| formula | symmetry | case | theory | calculated Kane energy parameter of the lowest vertical band-to-band transition [eV] |
|---|---|---|---|---|
| SnRb2O2 | P212121, #19 | gap: G0W0, wavelength: 589, thickness: 500 | DFT-r2SCAN | 1.37 |